According to r²SCAN, Ir4P5N3 in P1 has an E_mix (ref. IrN2 and IrP2, both P21/c) of 81.93 meV per atom.